Calculated properties

Task: estimate the PBEsol ΔSCF on r2SCAN+rVV10 geometries result for a surface Al atom (bonded to 3 O, and to C of the adsorbate; 0.4 Å above the adsorbate-free surface's top heavy atom) beside intact adsorbed ZnEt2 on bare α-Al2O3(0001) (coverage 0.73 per nm²) (remark: its lab check passed, but had no case like this; at best metastable, as a reacted form is lower).
Answer: Al 2p3/2 core-level shift with respect to the substrate line 0.00 eV